A N-for-O substitution paired with a Ti-for-Hf substitution in ferroelectric orthorhombic HfO2 (charge 0, spin 1/2, on the O site with 3 Hf at a mean 2.10 Å, about C1 symmetry, nucleus: O with 3 Hf at 2.04 to 2.15 Å, 2.86 Å from the atom with the most spin) was studied in HSE06 (remark: this charge is never the stable one; the electron may be partly the host's own), where its isotropic ¹⁷O hyperfine constant A_iso equals -6.89 MHz, its anisotropic ¹⁷O hyperfine coupling constant b (A∥ = a + 2b) equals -3.09 MHz, its ¹⁷O nuclear quadrupole coupling e²Qq/h equals 2.03 MHz, its electric field gradient asymmetry parameter equals 0.74, its net spin within the atom's Voronoi cell equals 0.017 electrons and its site-projected net spin of s character (PAW sphere) equals 0.001 electrons.
Within DD-PBE0 on HSE06 geometries, a C-for-O substitution paired with an Y-for-Al substitution in α-Al2O3 (charge +1, spin 1/2, about C1 symmetry, nucleus: O with 3 Al at 1.83 to 2.12 Å and 1 Y at 2.22 Å, 2.57 Å from the atom with the most spin) (remark: a lower, rearranged state exists) is found to have an isotropic ¹⁷O hyperfine constant A_iso of -16.8 MHz, an anisotropic ¹⁷O hyperfine coupling constant b (A∥ = a + 2b) of -6.94 MHz, a ¹⁷O nuclear quadrupole coupling e²Qq/h of 2.80 MHz and a net spin within the atom's Voronoi cell of 0.043 electrons.
Within r2SCAN on HSE06 geometries, a Ga-for-Zr substitution paired with a Nb-for-Zr substitution in monoclinic O2Zr [P21/c, no. 14] (charge +1, spin 1/2, about C1 symmetry, nucleus: O with 3 Zr at 2.04 to 2.20 Å, 2.73 Å from the atom with the most spin) (remark: a lower, rearranged state exists; in a test radical the isotropic part was over 25% off the all-electron value) is found to have an isotropic ¹⁷O hyperfine constant A_iso of -13.4 MHz and an anisotropic ¹⁷O hyperfine coupling constant b (A∥ = a + 2b) of -11.4 MHz.